DFT results

With PET-OMat-S (machine-learned potential), we obtain for tetragonal CdIn2SnN4 in I-42m a formation energy of 0.11 eV per atom.
Calculations on monoclinic Mg2BrI3 in Pm with HSE06+D3 yield a lattice constant a of 6.973 Å, a lattice constant b of 4.084 Å, a lattice constant c of 7.048 Å, a density of 4.213 g/cm³, a mean distance to the nearest neighbour of 2.806 Å and a β of the conventional cell of 90.46 °.
Calculations on In2Ga3N5 in I-4m2 with HSE06 yield a volume of 12.9 Å³ per atom.
With HSE06, we obtain for rhombohedral In4AlAs4Sb in R3m a formation energy of -0.36 eV per atom.